DFT results

FePd2Co3Ni3 (P31m) / PBEsol / net magnetization: 1.18 μ_B/atom
NiSnBr6 (R3), sheet, 2 layers / HSEsol / net magnetization: 0.25 μ_B/atom
ZrFe6Si3Ge3 (P3m1) / LDA (remark: not the ground state) / net magnetization: 0.51 μ_B/atom
monoclinic Cr3Te4, (110)-oriented surface, film 11.2 angstroms in thickness / HSE06 / net magnetization: 1.43 μ_B/atom
tetragonal MoO2 / PBE / net magnetization: 0.67 μ_B/atom
MgRuO3 (R3c) / r2SCAN / net magnetization: 0.40 μ_B/atom
Co3Ge2 (P-6m2) / LDA / net magnetization: 0.44 μ_B/atom
RuFe2Ni (P4/mmm) / PBEsol / net magnetization: 1.28 μ_B/atom
BiVP2Br2 (Pm), 2D form, 2-layer-thick film / r2SCAN / net magnetization: 0.05 μ_B/atom
TiN (P-6m2) / PBE / net magnetization: 0.24 μ_B/atom
FeNi2 (P2/m), (001)-oriented surface, film 12.1 angstroms in thickness / PBEsol / net magnetization: 1.34 μ_B/atom
CoNiBr4 (C2/m) / HSEsol / net magnetization: 0.83 μ_B/atom
CoNiCu (I4mm) / PBE / net magnetization: 0.73 μ_B/atom
Li2MnO2 (P-3m1) / PBEsol+U / net magnetization: 1.00 μ_B/atom
TiCo (Pm-3m), (110)-oriented surface, film 4.1 angstroms in thickness / PBEsol (remark: doubtful) / net magnetization: 0.00 μ_B/atom
B20 MnSi, (001)-oriented surface, film 6.7 angstroms in thickness / LDA / net magnetization: 0.80 μ_B/atom
Bi2MnAlO6 (R3) / r2SCAN / net magnetization: 0.40 μ_B/atom
CoFe (Cmmm) / LDA / net magnetization: 2.19 μ_B/atom [measured: CoFe (Pm-3m): saturation moment per atom 2.42 μB (ordered alloy)]
SrFe2O3 (Cmmm) / PBEsol / net magnetization: 0.95 μ_B/atom
Fe2CoNi (P4/mmm), (110)-oriented surface, film 6.8 angstroms in thickness / LDA / net magnetization: 1.62 μ_B/atom
MnPtSb, (110) film, about 11 Å thick / PBEsol / net magnetization: 1.37 μ_B/atom
Cu, (111)-cut slab, thickness ≈ 10 Å, Ni substituted for the outermost Cu / LDA (remark: doubtful) / net magnetization: 0.09 μ_B/atom
MgMnGe (P4/nmm) / r2SCAN / net magnetization: 1.04 μ_B/atom
PdCo2 (P6_3/mmc), (10-10)-oriented surface, film 7.2 angstroms in thickness / PBE / net magnetization: 1.40 μ_B/atom
Ca2Ti2MnO8 (C2/m) / r2SCAN / net magnetization: 0.23 μ_B/atom
Pt, (001) film, about 10 Å thick, with Ni for the outermost Pt / PBE / net magnetization: 0.56 μ_B/atom
wolframite-type MnMoO4, (001)-oriented surface, film 9.9 angstroms in thickness / LDA+U (remark: not the ground state) / net magnetization: 0.83 μ_B/atom
MnRhP4 (P2/m) / PBEsol / net magnetization: 0.02 μ_B/atom
Ni, (111)-cut slab, thickness ≈ 12 Å, Pd substituted for the outermost Ni / PBEsol / net magnetization: 0.51 μ_B/atom
PdNi4 (R-3m), (10-11)-oriented surface, film 8.8 angstroms in thickness / PBEsol / net magnetization: 0.61 μ_B/atom
MoFeGa2Ge2 (P-4m2) / r2SCAN / net magnetization: 0.46 μ_B/atom
CoAl (R-3m), (11-20)-oriented surface, film 4.1 angstroms in thickness / PBEsol / net magnetization: 0.49 μ_B/atom